DFT results

[r²SCAN] Zr3IrPd2 (space group Cmmm) (remark: metallic, and in good metals electrons carry most of the heat): Pugh ratio (K/G) = 6.01, v_l = 4.34 km/s, shear sound velocity = 1.60 km/s, v_m = 1.82 km/s, Debye temperature = 205 K, minimum lattice thermal conductivity = 0.60 W/m-K